DFT results

Crystal; Space group; Case; Method; Remark; Result
W25CuSi49; I4mm; -; r2SCAN; -; formation energy from the elements -0.3 eV/atom
ZrN; P63/mmc; (10-11) surface; LDA; -; surface energy per unit area 2.6 J m⁻²
VSbO5; Pnna, #52; -; r2SCAN; -; B0 60 GPa
RhV4S8; P-1; -; r2SCAN; -; average volume per atom 17 Å³ per atom
Y3Pd6Al2; Im-3m; -; r2SCAN; -; B0 106 GPa
K4PbF6; R-3c, #167; -; r²SCAN+rVV10; -; formation energy from the elements -2.8 eV/atom
Co5Pt2; C2/m; (112) surface; RPBE; on (112), next to Co and Pt; dissociative chemisorption energy of O2 with fragments on neighbouring sites at the RPBE level -3.85 eV
Ir3Si4; I4_122, #98; -; PBEsol; -; formation energy from the elements -0.6 eV/atom
Sr3Yb2As3; P6_3/mcm, #193; -; HSE06; -; calculated direct band gap 0.16 eV
garnet-type Co3Al2Si3O12; -; -; r²SCAN+U; -; magnetization M 0.0 μB per atom
Hf16Nb17Ge15; Cm; neutral Nb vacancy, Nb-rich; r2SCAN; -; E_f 0.4 eV
Mg6Ti9N16; Cmcm, #63; -; r2SCAN; -; average volume per atom 10 Å³ per atom
orthorhombic antiperovskite Ca3PN (100) surface; -; -; r2SCAN; -; surface energy per unit area 0.9 J m⁻²
CoPt2; C2/m, #12; -; r2SCAN; -; formation energy from the elements -0.1 eV/atom
Nb3Co3CuInSn2 (011) surface; Imm2, #44; non-spin-polarized; r2SCAN; may be polar; surface energy per unit area 2.1 J m⁻²
CrSn6Ge6Te13; R3, #146; -; r2SCAN; -; average volume per atom 30 Å³ per atom